formula; symmetry; theory; result
triclinic C₃₄H₃₀N₄O₂; P1̄; r²SCAN+rVV10; "electric field gradient V_zz at O 14.3 ×10²¹ V/m²; (V_xx − V_yy)/V_zz at the O site 0.58; magnitude of e²qQ/h at the O site 8.84 MHz; highest zero-field quadrupole resonance frequency of the O nuclei 2.51 MHz"
cubic Sc₂Ni₆C; Fm3̄m; r²SCAN; "λ_dip (reflectance) 520 nm; R at the reflectance dip 47 %"
tetragonal Mg₂NiRh₂PdZn₂; P4̄m2; r²SCAN; "magnitude of e²qQ/h at the Ni site 1.14 MHz; highest zero-field quadrupole resonance frequency of the Ni nuclei 0.568 MHz; electric field gradient V_zz at Pd 0.66 ×10²¹ V/m²; (V_xx − V_yy)/V_zz at the Pd site 0.00; magnitude of e²qQ/h at the Pd site 10.5 MHz; highest zero-field quadrupole resonance frequency of the Pd nuclei 3.14 MHz"
triclinic C₁₄H₈F₁₆I₂N₂; P1̄; r²SCAN+rVV10; "average net Bader charge per C atom 0.88 e; average net Bader charge per H atom 0.06 e; average net Bader charge per N atom -1.34 e; average net Bader charge per I atom 0.22 e; average net Bader charge per F atom -0.66 e"